Simulation summary

r²SCAN predicts that an O atom (bonded to 2 In and 1 Zn; 2.98 Å from the defect) at an O vacancy holding one H (charge -1; as H on metal; the missing O was bonded to 2 In, 1 Ga and 1 Zn; nearest metals Zn at 2.1 Å, Ga at 2.2 Å, In at 2.6 Å, Ga at 3.2 Å and In at 3.2 Å) in amorphous InGaZnO4 of low density (4.75 g/cm³) (remark: such values missed their lab check; a learned potential made the glass; it may ionize in a larger cell; metals trap two of the electrons, and in HSE06 such forms are almost never as stable as charge +1; includes a lasting rearrangement of the glass) has a NQCC C_Q for ¹⁷O of 5.88 MHz and a η (EFG) of 0.20.

HSE06-D3(BJ)//r²SCAN+rVV10 gives the etch step (*O)2SiF2 + FNO(g) → (*O)SiF3 + *ONO (FNO breaking the Si-O back bond; once the site has reacted with 1 HF) on amorphous SiO2 with 4.1 OH per nm² (at the Si that starts bonded to F at 1.57, F at 1.58, O at 1.60 and O at 1.61 Å, whose 1.61 Å bond breaks, 1.45 nm² cell) (remark: not checked against measurements; one patch of a glass that a learned potential made; one site of one small amorphous model; the surface is metastable, as it has a lower form) a reactant adsorption energy (negative if bound) of -0.43 eV, a reaction energy ΔE_r (product relative to isolated reactants) of -0.37 eV and an E(product) − E(separated reactants) at the best site found of -0.53 eV.

rev-vdW-DF2 gives SiH2Cl2 on the bare ruthenium (0001) surface (coverage 0.99 per nm², reacted: split into SiCl2 (on Ru) and 2 × H (on Ru), 2 Si-H bonds opened) (remark: the same calculation in r2SCAN+rVV10 missed its lab check) a reactive adsorption energy from the gas (negative if exothermic) of -3.21 eV.